Simulation summary

Crystal, Space group, System, Theory, Remark, Total spin moment m_s of the cell [Bohr magnetons], Largest single-site spin moment (m_max) [Bohr magnetons]
K2PtF6, P-3, "neutral F interstitial, 27-atom cell", r2SCAN, -, 1, 0.475
CaMgF4, Cmmm, "Ag substituting for Mg, 1 in 4", PBE, -, 1, 0.547
NaLiNb₂O₆, R3, "neutral native lithium interstitial (Liᵢ), 40-atom cell", PBE, doubtful, 0.242, 0.041
ordered AlP₀.₅As₀.₅, R3m, "neutral aluminum vacancy (VAl) (next to 1 As and 3 P), 28-atom cell", WC, "doubtful: the moment doesn't fit the electron count, so bands are partly filled on this k-mesh", 1.667, 0.140
ordered Ga₀.₇₅Al₀.₂₅N, Cmmm, "substitutional carbon on the nitrogen site (CN) (next to 1 Al and 5 Ga), 25% C", r2SCAN, doubtful, 0.231, 0.079
YScGaN3, P3m1, "Zn substituting for Ga, 1 in 4", PBEsol, "doubtful: the moment doesn't fit the electron count, so bands are partly filled on this k-mesh", 0.534, 0.047
CuPt-ordered GaP₀.₅As₀.₅, -, "neutral gallium vacancy (VGa) (next to 1 As and 3 P), 28-atom cell", SCAN, "doubtful: the moment doesn't fit the electron count, so bands are partly filled on this k-mesh", 1.653, 0.164
wurtzite ZnS, P63mc, "neutral Zn vacancy, 36-atom cell", PBE+D4, -, 0.000, 0.000